orthorhombic TaNiB (210) in No. 62, without spin polarization by r²SCAN → work function 4.62 eV
RbNbO3 in P2/c by r²SCAN (remark: with most of the surface rearranged) → weighted surface energy γ̄ (Wulff shape) 0.39 J/m², area fraction of the dominant facet family in the Wulff shape 31 %, flatness of the equilibrium crystal shape 1.17, elongation of the Wulff polyhedron 1.74, equilibrium crystal shape (ECS) sphericity Ψ 0.86, nanoparticle formation energy (size 5 nm) -2.667 eV per atom
rhombohedral Co5Ga4Ge in No. 166 by r²SCAN → shear modulus 86 GPa, modulus of elasticity in tension 224 GPa
orthorhombic Ba6La3Cu6Ta3O25 in No. 65 by r²SCAN → ρ_calc 7.46 g cm⁻³, formation energy ΔE_cp relative to the most competing phases 4 meV atom⁻¹, atomization energy per atom 5.91 eV per atom, electronic DOS g(E_F) 0.07 per eV per atom
monoclinic K2MgP2S6 in No. 14 by r²SCAN+rVV10 → average volume per atom 25.1 Å³/atom
monoclinic Sr9YV6O26 in No. 6 by r²SCAN+U → calculated band gap E_g 1.16 eV
Co2Ni7 in P-31m by r²SCAN → average volume per atom 10.5 Å³/atom
PtSnSbS4Cl3 in P-1 by r²SCAN+rVV10 → E_form -0.72 eV per atom
CsIr4Al3Ge in P4/nmm, (001) surface by r²SCAN+rVV10 → work function 1.88 eV
Heusler Co2MnSi in No. 225 by r²SCAN → magnetic moment 1.25 μB per atom; vs measured: saturation moment per atom = 1.2 μB (L21, polycrystal, bulk sample)
trigonal Rb2Zr4O3N3 in No. 156 by r²SCAN → shear modulus 78 GPa, modulus of elasticity in tension 197 GPa
hexagonal BeNiAl4O8 in No. 186 by r²SCAN+U → average volume per atom 8.8 Å³/atom